First-principles data

Calculations on tetragonal Au1 Pd1 Si2 Y1 (No. 119) with r2SCAN meta-GGA yield a plasma frequency of 5.52 eV, a rms Fermi velocity of 8.42 ×10⁵ m/s, a resistivity times mean free path of 13.9 ×10⁻¹⁶ Ω m², a lowest plasma frequency of 5.00 eV, a highest plasma frequency of 6.42 eV and a resistivity times mean free path along best axis of 10.5 ×10⁻¹⁶ Ω m².